First-principles data

* Zn3Al2Te6 in C2: the study of doping limits (r²SCAN+rVV10, against HSE06's band edges) E_F − E_V at the p-type doping limit 0.33 eV, n-type Fermi-level pinning position below the conduction band edge 0.84 eV
* Cu2ZnSnTeSe3 in P1: the study of doping limits (r²SCAN+rVV10, against HSE06's band edges) E_F − E_V at the p-type doping limit -0.07 eV, n-type Fermi-level pinning position below the conduction band edge 0.342 eV
* chalcopyrite CdSnP2: the study of doping limits (r²SCAN, against HSE06's band edges) E_F − E_V at the p-type doping limit 0.15 eV, n-type Fermi-level pinning position below the conduction band edge -0.38 eV
* ordered Mg0.5Zn0.5S in I-42d: the study of doping limits (r²SCAN+rVV10, against HSE06's band edges) E_F − E_V at the p-type doping limit 0.10 eV, n-type Fermi-level pinning position below the conduction band edge 0.26 eV, larger of the n-type and p-type doping limits 0.26 eV
* Sc2O2(SO3) in P21/c: the study of doping limits (r²SCAN, against HSE06's band edges) E_F − E_V at the p-type doping limit 1.40 eV
* NaTiBO4 in I-4: the study of doping limits (r²SCAN, against HSE06's band edges) E_F − E_V at the p-type doping limit 2.20 eV
* Sr2La2O5 in Cmcm: the study of doping limits (r²SCAN, against HSE06's band edges) E_F − E_V at the p-type doping limit 1.54 eV, n-type Fermi-level pinning position below the conduction band edge 0.16 eV
* Ag2SnSe2S in Cmc21: the study of doping limits (r²SCAN, against HSE06's band edges) E_F − E_V at the p-type doping limit -0.01 eV